With r2SCAN+rVV10, we obtain for Fr2Te [Fm-3m] a C11 of 17.3 GPa, a C12 of 8.9 GPa and a C44 of 3.1 GPa.
Calculations on SrYAuTe<sub>3</sub> [P2<sub>1</sub>/m] with r2SCAN+rVV10 shifted to the HSE06 gap yield a computed blueshift of the absorption onset from the bandgap of 0.19 eV, a direct optical absorption onset E<sub>onset</sub> at 10 μm⁻¹ of 2.47 eV, a coefficient of direct absorption for 589 nm light of 3.9 per μm and an ideal PCE at 0.5 μm absorber thickness (direct transitions only) of 21.1 %.
With r2SCAN, we obtain for Sr<sub>2</sub>NiAu<sub>3</sub>Sn<sub>4</sub> [P-4m2] a mass per unit volume of 8.93 g/cm³.
With r2SCAN, we obtain for NiPdB [P2<sub>1</sub>/m] a width of the energy range where the principal components of Re ε differ in sign of 0.00 eV and an average interband ε₂ between 800 and 2500 nm of 32.
With r2SCAN+rVV10, we obtain for Cs<sub>2</sub>NpCl<sub>4</sub>F<sub>2</sub> [C2/m] an electron effective mass along c of 12 m0 and an electron effective mass along [010] of 14 m0.
Calculations on Co<sub>2</sub>MnAl [P4/mmm] with r2SCAN yield an atomic volume of 11.4 Å3/atom.
Calculations on Ba<sub>3</sub>Mg<sub>2</sub>Ga<sub>2</sub> [Pbcm] with r2SCAN yield a Ba-5d N(E<sub>F</sub>) per eV per Ba atom of 0.43, a Ga-4s N(E<sub>F</sub>) per eV per Ga atom of 0.010 and a Ga-4p N(E<sub>F</sub>) per eV per Ga atom of 0.46.
Calculations on the 119Sn nuclear gamma resonance (NGR) spectrum of Na<sub>2</sub>Sn<sub>3</sub>Te<sub>6</sub> [C2/m] with r2SCAN+rVV10 yield a site-averaged isomer shift δ<sub>IS</sub> (CaSnO<sub>3</sub> or SnO<sub>2</sub> reference) of 2.39 mm/s.